MgHgSe10 (magnesium mercury selenide) (No. 12); DFT (PBEsol); formation energy from the elements -0.1 eV atom⁻¹
S1 Se5 Sn2 Zr1 (No. 156); PBE+D3(BJ); computed energy band gap 0.4 eV